| Compound | Symmetry | System | Theory | Remark | Result |
|---|---|---|---|---|---|
| gaseous Y(iPr)Cl2⁺ | - | doublet, cation of: dichloro(isopropyl)yttrium | ωB97X-D3(BJ) | - | zero-point energy 2.525 eV |
| reaction ZrCpCl3* + H* → ZrCpCl2* + HCl* on Al-terminated D023-ZrAl3(110) | - | - | harmonic transition-state theory on optB88-vdW//rev-vdW-DF2 | the same calculation in rev-vdW-DF2 missed its lab check on barriers; the path's real top is probably higher; only an estimate, as no saddle converged | log10 of the forward rate constant in s⁻¹ (200 °C, per site at unit coverages) -2.9; log10 of the forward rate constant in s⁻¹ (300 °C, per site at unit coverages) -0.1; log10 of the forward rate constant in s⁻¹ (400 °C, per site at unit coverages) 1.9; log10 of the backward rate constant in s⁻¹ (300 °C, per site at unit coverages) 10.6 |
| non-defect Si-O bond near the interface of a-SiO2 covered by a-Al2O3 | - | 0.4 Å into the amorphous Al2O3 from interface 1, total charge 0, reaction: Si-O + HF → Si-F + H-O | HISS | one path at one site in one model; an end point may not be fully relaxed; not checked against measurements | reverse barrier 0.84 eV |
| nitrogen-doped ZnTe (F-43m) with a dopant concentration of 5.6×10²⁰ atoms/cm³ (3.12% of the tellurium replaced) | - | neutral dopant repeated periodically, cell clamped at the dopant-free r2SCAN+rVV10 lattice, SO coupling ignored | r2SCAN | not checked against measurements | Fermi level below the valence band edge (undoped host with as many holes in rigid bands) 0.160 eV; density of states at the Fermi level (undoped host with as many holes in rigid bands) 5.3e+21 per eV per cm³ |
| uncoated AlN(10-10) substrate | - | ordered monolayer of the thiol C4H10S (R-SH → RS* + H*, R = butyl, H* on a surface anion), molecular coverage 4.32 nm⁻², 2 per periodic cell | rev-vdW-DF2 | this kind of calculation missed its lab check | monolayer thickness (from the uncoated surface's top atom to the molecules', not counting H) 6.4 Å |
| bare 4H-SiC(11-20) | - | C atom (bonded to H, N and C, and to C of the surface; one of 2 alike) of intact adsorbed pyridine, coverage 0.93 per nm² | PBEsol ΔSCF on r2SCAN+rVV10 geometries | - | core-level C 1s binding energy (from the vacuum level of the adsorbate-free surface, calibrated to one measured line) 291.04 eV; core-level C 1s binding-energy shift (relative to the substrate's own line) 2.94 eV |
| HfZrO4 (HZO) | Pc | W dopant on a Hf site neighboring a native O interstitial, polar orthorhombic phase, Hf and Zr in alternate (001) planes, charge -2, spin 1, about C1 symmetry, nucleus: Hf with 8 O at 2.07 to 2.35 Å, 3.5 Å from the atom with the most spin | r2SCAN on HSE06 geometries | - | net spin on the atom (in its Voronoi cell) 0.010 electrons |
| one H sitting in an O vacancy of amorphous In-W oxide having In:W = 14:1 | - | mean over sites, Fermi level at the conduction band minimum, against ½O2 and ½H2 | HISS | a learned potential made the glass; not checked against measurements; single trapped electrons weren't searched, and may be lower in hybrids | formation energy (charge +1) 3.25 eV |
| Ir/Mg(0001) (single adatom) | - | - | PBEsol | the same calculation in r2SCAN+rVV10 missed its lab check on metal adatoms; the adatom is metastable, as it's lower once it enters or rearranges the surface | adsorption energy from the free atom (negative if bound) -6.077 eV |
| H2O2/NH3-mediated oxidation of the Si-Si bond of SiH(OSiH3)(SiH3)-SiH3 (cluster model for native silicon oxide) in water | - | 3 additional explicit water molecules, 1 M preassociated etchant, stepwise oxidation | LC-ωPBE-D3(BJ)/SMD//B3LYP-D4 | this method missed its lab check | Gibbs energy of the reactant complex relative to the separated reactants (25 °C) 30.6 kJ/mol; Gibbs energy of the intermediate relative to the separated reactants (adduct, 25 °C) 25.0 kJ/mol; Gibbs energy of the second transition state relative to the separated reactants (Si-O forms, Si-Si breaks, O-O breaks and H transfer, 25 °C) 68.9 kJ/mol; Gibbs energy of the product complex relative to the separated reactants (25 °C) -495.6 kJ/mol |
| uncoated TiN(100) substrate | - | ordered monolayer of the carboxylic acid C7H5F9O2 (R-COOH → RCOO* + ½ H2, R = 1H,1H,2H,2H-perfluorohexyl), molecular coverage 3.2 nm⁻², 2 per periodic cell | BEEF-vdW on rev-vdW-DF2 geometries | this kind of calculation missed its lab check; such changes were mostly too negative | change in work function on coating 1.28 eV |
| alpha-quartz GeO2 | P3121 | F on O's site next to F on O's site, charge +1, spin 1/2, about C1 symmetry, nucleus: F with 1 Ge at 1.72 Å, part of the defect, 3.2 Å from the atom with the most spin | HSE06 | this charge is never the stable one; in a test radical the isotropic part was over 25% off the all-electron value | principal ¹⁹F hyperfine value (smallest in size) 2.70 MHz; principal ¹⁹F hyperfine value (middle in size) 2.87 MHz; principal ¹⁹F hyperfine value (largest in size) 7.48 MHz; core-polarization part of the isotropic ¹⁹F hyperfine coupling -0.12 MHz |
| TaB2 | P6/mmm | C trapped at a vacancy of B | PBEsol on rescaled r2SCAN geometries | not checked against measurements; the real crystal is probably full of vacancies, unlike this ideal one | log10 of the vacancies per host atom needed to trap half of the C (100 °C) -35.0; log10 of the vacancies per host atom needed to trap half of the C (400 °C) -19.5; log10 of the vacancies per host atom needed to trap half of the C (800 °C) -12.4 |
| P substituting for Cu at the Σ5 (310)[001] symmetric tilt grain boundary in θ-CuAl2 | - | 2.2 solute atoms per nm² | LAK + Landauer transport | the same calculation in r2SCAN missed its lab check on pure metals' clean boundaries; may include another fault beside the boundary; may not be converged | specific resistance added to the clean boundary's 0.23 fΩ m²; specific resistance 0.754 fΩ m²; mean electron reflection probability 40.6 %; Landauer conductance per area 0.5386 ×10¹⁵ S/m² |
| reaction Hf(N(CH3)2)3(Cp)* → Hf(cyclo[CCHCHCHCH])(N(CH3)2)3* + H* on Hf/N-terminated HfN(100) | - | - | r2SCAN+rVV10//rev-vdW-DF2 | the same calculation in rev-vdW-DF2 missed its lab check | activation barrier from the adsorbed reactant 0.70 eV; energy of the transition state relative to the gas-phase reactant -2.29 eV |
| the gas-phase oxidative addition Rh(Me-amd)(CO) + HBr → RhH(Me-amd)Br(CO) | - | Me-amd: N,N'-dimethylacetamidinate | PBE0-D3(BJ)//ωB97X-D3(BJ) | the same calculation in ωB97M-V missed its lab check on transition metals' reaction enthalpies | reaction enthalpy at 298 K -163.1 kJ/mol |